DFT results

With HISS, we obtain for F occupying the oxygen site in a-InGaZnO<sub>4</sub> cooled from the melt at 3 K/ps (fourfold-coordinated O site, originally 1.90 Å from Ga, 1.92 and 2.01 Å from two Zn, 2.30 Å from In, Fermi level at the bottom of the conduction band, ½F<sub>2</sub> and ½O<sub>2</sub> as references) (remark: a learned potential made the glass; not checked against measurements; one site in one model) a formation energy in charge state +1 of -0.17 eV.

With DD-PBE0, we obtain for interstitial O in amorphous In-Ga-Zn oxide (In:Ga:Zn = 4:1:1) (at a site where it rests at charge 0 as a peroxide ion, with O bonded to Zn at 2.04 Å, In at 2.20 Å, In at 2.46 Å, and O bonded to In at 2.10 Å, In at 2.35 Å, Fermi level at the conduction band minimum, against ½O2) (remark: a learned potential made the glass; not checked against measurements, and a related check on crystals missed; a single hole may be bound too weakly; one site in one model) a formation energy in charge state -1 of 0.44 eV.

Calculations on CCHCO* on Rh(111) with RPBE//rev-vdW-DF2 (remark: the same calculation in rev-vdW-DF2 missed its lab check) yield a formation energy relative to CH<sub>4</sub>(g), H<sub>2</sub>O(g) and H<sub>2</sub>(g) of 5.05 eV.

With rev-vdW-DF2, we obtain for NH<sub>2</sub> on CO-precovered Mo(110) (12.5 CO/nm²) (A = 1.12 nm²) (remark: this method missed its lab check on clean surfaces) a formation energy relative to NH<sub>3</sub>(g) and H<sub>2</sub>(g) of -0.59 eV and a ΔE<sub>ads</sub> relative to the clean surface (positive = weaker adsorption) of 0.65 eV.

With RPBE//rev-vdW-DF2, we obtain for adsorbed SiI on silicon-terminated MoSi<sub>2</sub>(10-11) (hexagonal polymorph) (remark: the same calculation in rev-vdW-DF2 missed its lab check) a formation energy relative to SiH<sub>4</sub>(g), HI(g) and H<sub>2</sub>(g) of -1.27 eV.

With r2SCAN+rVV10//rev-vdW-DF2, we obtain for NH<sub>2</sub> on Si-terminated CoSi<sub>2</sub>(111) (remark: the same calculation in rev-vdW-DF2 missed its lab check) a formation energy relative to NH<sub>3</sub>(g) and H<sub>2</sub>(g) of -1.07 eV.

With RPBE//rev-vdW-DF2, we obtain for SiFN(CH3)2 adsorbed on Co/Si-terminated CoSi(100) (remark: the same calculation in rev-vdW-DF2 missed its lab check) a formation energy referenced to gas-phase CH<sub>4</sub>, NH<sub>3</sub>, SiH<sub>4</sub>, HF and H<sub>2</sub> of 0.61 eV.

Calculations on Al/Rh-terminated RhAl(110) with adsorbed SiN with rev-vdW-DF2 (remark: this method missed its lab check) yield a formation energy relative to NH<sub>3</sub>(g), SiH<sub>4</sub>(g) and H<sub>2</sub>(g) of -0.11 eV.

Calculations on CH<sub>3</sub>CNHCH* on Ru(0001) with optB88-vdW//rev-vdW-DF2 (remark: the same calculation in rev-vdW-DF2 missed its lab check) yield a formation energy relative to CH<sub>4</sub>(g), NH<sub>3</sub>(g) and H<sub>2</sub>(g) of 2.57 eV.

With HISS, we obtain for near-interface V_O, SiO<sub>2</sub> on Si-strained Si<sub>0.5</sub>Ge<sub>0.5</sub>(001) (SiO<sub>2</sub> (amorphous), 2.1 Å in from interface 2, site with silicon coordination 2, μ<sub>e</sub> at the Si<sub>0.5</sub>Ge<sub>0.5</sub> valence band top, energy referred to O<sub>2</sub> molecules) (remark: one site in one model; the defect moves or rebonds away from this site; not checked against measurements) a defect formation energy in charge state +2 of 8.42 eV and a defect formation energy in charge state +1 of 7.86 eV.

With HISS, we obtain for interstitial-type O defect near the boundary of non-crystalline HfO<sub>2</sub> on non-crystalline InGaZn<sub>4</sub>O<sub>7</sub> (2.8 Å into the amorphous InGaZn4O7 from interface 1, bonded to 1 In + 1 O + 1 Zn at charge +1, bonded to 1 Ga + 3 Zn at charge -2, Fermi level at the VBM of amorphous InGaZn4O7, against O2 molecules) (remark: one site in one model; not checked against measurements) a defect formation energy in charge state +1 of -0.52 eV and a defect formation energy in charge state 0 of 0.77 eV.

With DD-PBE0, we obtain for the molecular N<sub>2</sub> interstitial defect in amorphous InZnO (In/Zn = 1/3) (at a void-edge site hosting molecular N<sub>2</sub> at q = 0, one N coordinated to Zn at 2.27 Å, the other not metal-coordinated, E<sub>F</sub> = E<sub>C</sub>, N<sub>2</sub> gas reference) (remark: a learned potential made the glass; not checked against measurements; without dispersion; one site in one model) a formation energy in charge state 0 of 1.65 eV.

Calculations on O_i defect in amorphous In-Ga-Zn oxide, cation ratio In:Ga:Zn = 3:2:1 (site forming a peroxide O–O dimer in charge state 0, first O bound to In (2.10, 2.12 Å), second to Zn (2.18 Å) and In (2.21 Å), Fermi energy at the conduction band edge, with respect to ½O<sub>2</sub>) with DFT-HSE06 (remark: a learned potential made the glass; not checked against measurements, and a related check on crystals missed; one site in one model) yield a formation energy in charge state 0 of 0.83 eV and a formation energy in charge state -2 of -0.82 eV.

Calculations on F_i defect in amorphous In-Ga-Zn oxide, cation ratio In:Ga:Zn = 1:2:1 (fluoride site in the -1 state, F–cation distances 2.05 Å (Zn), 2.14 Å (Zn), 2.38 Å (In), E<sub>F</sub> at the CB edge, w.r.t. ½F<sub>2</sub>) with DFT-r2SCAN (remark: a learned potential made the glass; not checked against measurements; one site in one model) yield a formation energy in charge state -1 of -3.23 eV.

With RPBE//rev-vdW-DF2, we obtain for Al(CH<sub>3</sub>)<sub>3</sub>F on Al-terminated Al<sub>3</sub>Ti(110) (remark: the same calculation in rev-vdW-DF2 missed its lab check) a ΔE<sub>f</sub> [Al(s), CH<sub>4</sub>(g), HF(g), H<sub>2</sub>(g) reference] of 0.44 eV.

Calculations on nitrogen substituting for oxygen in amorphous indium gallium oxide with In:Ga = 1:2 (at an O site with original bond lengths of 1.84 and 1.88 Å (Ga–O) and 2.17 Å (In–O), E<sub>F</sub> at the CBM, relative to ½N<sub>2</sub> and ½O<sub>2</sub>) with DD-PBE0 (remark: a learned potential made the glass; not checked against measurements, and a related check on crystals missed; one site in one model; includes a lasting rearrangement of the glass) yield a formation energy in charge state +1 of 5.95 eV.

With r2SCAN+rVV10//rev-vdW-DF2, we obtain for N/Ti-terminated TiN(100) with adsorbed CH<sub>2</sub>CHCHCH (remark: the same calculation in rev-vdW-DF2 missed its lab check) a formation energy relative to CH<sub>4</sub>(g) and H<sub>2</sub>(g) of 5.24 eV.

Calculations on SiI2N(C(CH3)(NCH3))(CH3) adsorbed on Ni/Si-terminated NiSi(010) (axes b < a < c) with rev-vdW-DF2 (remark: this method missed its lab check) yield a formation energy referenced to gas-phase CH<sub>4</sub>, NH<sub>3</sub>, SiH<sub>4</sub>, HI and H<sub>2</sub> of -0.18 eV.

With optB88-vdW//rev-vdW-DF2, we obtain for TaNBr<sub>2</sub> adsorbed on (10-11)-oriented ε-TaN terminated by nitrogen atoms (remark: the same calculation in rev-vdW-DF2 missed its lab check) a ΔE<sub>f</sub> [Ta(s), HBr(g), NH<sub>3</sub>(g), H<sub>2</sub>(g) reference] of -5.88 eV.

Calculations on an S vacancy near the interface of amorphous HfO2 on monolayer WS2 (1.5 Å into the monolayer WS2 from interface 1, at a site bonded to 3 W, Fermi level at the VBM of monolayer WS2, against orthorhombic S8) with HSE06+D3(BJ) (remark: one site in one model; not checked against measurements) yield a defect formation energy in charge state 0 of 3.72 eV, a defect formation energy in charge state -1 of 5.25 eV and a defect formation energy in charge state -2 of 7.40 eV.

With DD-PBE0, we obtain for an interstitial N2 molecule in amorphous In-Ga-Zn oxide (In:Ga:Zn = 1:3:2) (at a site beside a void where it rests at charge 0 as an N2 molecule, with N bonded to no metal, and N bonded to no metal, Fermi level at the conduction band minimum, against N2 gas) (remark: a learned potential made the glass; not checked against measurements; without dispersion; one site in one model) a formation energy in charge state 0 of 1.17 eV.

Calculations on BF<sub>2</sub>* on W(110) with r2SCAN+rVV10//rev-vdW-DF2 (remark: the same calculation in rev-vdW-DF2 missed its lab check) yield a formation energy relative to HF(g), BH<sub>3</sub>(g) and H<sub>2</sub>(g) of -3.69 eV.

Calculations on atomic O adsorbed on Ir(111) precovered with 3.9 CH per nm² (1.03 nm² cell) with optB88-vdW//rev-vdW-DF2 (remark: the same calculation in rev-vdW-DF2 missed its lab check on clean surfaces) yield a formation energy relative to H<sub>2</sub>O(g) and H<sub>2</sub>(g) of 0.65 eV and a ΔE<sub>ads</sub> relative to the clean surface (positive = weaker adsorption) of 0.25 eV.

With DFT-r2SCAN, we obtain for fluorine substituting for oxygen in amorphous gallium zinc oxide with Ga:Zn = 1:1 (at an O site with original bond lengths of 1.83 and 1.88 Å (Ga–O) and 1.99 Å (Zn–O), E<sub>F</sub> at the CBM, relative to ½F<sub>2</sub> and ½O<sub>2</sub>) (remark: a learned potential made the glass; not checked against measurements; one site in one model) a formation energy in charge state +1 of 0.01 eV.

Calculations on fluorine substituting for oxygen in amorphous gallium zinc oxide with Ga:Zn = 1:2 (O site, original bond lengths 1.87 Å (Ga) and 1.99, 2.20, 2.21 Å (Zn), Fermi energy at the CBM, relative to ½F<sub>2</sub> and ½O<sub>2</sub>) with DFT-r2SCAN (remark: a learned potential made the glass; not checked against measurements; one site in one model; in a larger cell the conduction band may take its electrons) yield a formation energy in charge state -1 of -0.16 eV.

Calculations on interstitial-type H defect near the boundary of non-crystalline Al<sub>2</sub>O<sub>3</sub> on non-crystalline InGaZn<sub>4</sub>O<sub>7</sub> (within amorphous InGaZn<sub>4</sub>O<sub>7</sub>, 4.4 Å off interface 2, attached to 1 O in charge state q = +1, to 1 In and 1 Zn in charge state q = -1, electron chemical potential at the VBM of a-InGaZn<sub>4</sub>O<sub>7</sub>, H<sub>2</sub> molecules as reference) with HISS (remark: one site in one model; its depth differs with its charge; not checked against measurements) yield a defect formation energy in charge state -1 of 3.89 eV.

With DFT-HSE06, we obtain for an O vacancy near the interface of HfO<sub>2</sub>/SiO<sub>2</sub> on Si(001) (2.6 Å into the amorphous SiO2 from interface 4, the lower (001) face of Si against SiO2, at a site bonded to 2 Si, Fermi level at the VBM of Si, against O2 molecules) (remark: one site in one model; not converged with the cell's size; not checked against measurements) a defect formation energy in charge state +2 of 7.07 eV and a defect formation energy in charge state +1 of 6.52 eV.

With DD-PBE0, we obtain for interstitial Cl in amorphous Ga-Zn oxide (Ga:Zn = 1:5) (at a site where it rests at charge -1 as a chloride ion, with Cl bonded to Zn at 2.38 Å, Zn at 2.42 Å, Zn at 2.57 Å, Zn at 2.74 Å, Fermi level at the conduction band minimum, against ½Cl2) (remark: a learned potential made the glass; not checked against measurements; one site in one model; includes a lasting rearrangement of the glass) a formation energy in charge state -1 of -2.03 eV.

With optB88-vdW//rev-vdW-DF2, we obtain for CHCHCC on the Si/Ti-terminated C54 TiSi<sub>2</sub>(131) surface (a < b < c setting) (remark: the same calculation in rev-vdW-DF2 missed its lab check) a formation energy relative to CH<sub>4</sub>(g) and H<sub>2</sub>(g) of 4.35 eV.

With optB88-vdW//rev-vdW-DF2, we obtain for ring-C6 adsorbed on Al/Co-terminated CoAl(110) (ring-C6: a ring of bare carbon atoms) (remark: the same calculation in rev-vdW-DF2 missed its lab check) a formation energy relative to CH<sub>4</sub>(g) and H<sub>2</sub>(g) of 11.75 eV.

With optB88-vdW//rev-vdW-DF2, we obtain for the Al-terminated Al<sub>3</sub>Ta(110) surface with adsorbed Al(CH<sub>3</sub>CH(CH<sub>2</sub>)CH<sub>3</sub>)Br (remark: the same calculation in rev-vdW-DF2 missed its lab check) a ΔE<sub>f</sub> [Al(s), HBr(g), CH<sub>4</sub>(g), H<sub>2</sub>(g) reference] of 0.09 eV.

Calculations on SiF<sub>2</sub>I* on Si-terminated t-WSi<sub>2</sub>(112) with RPBE//rev-vdW-DF2 (remark: the same calculation in rev-vdW-DF2 missed its lab check; some starts fell apart, so it may be short-lived) yield a formation energy with HF(g), SiH<sub>4</sub>(g), HI(g) and H<sub>2</sub>(g) as reference species of -3.35 eV.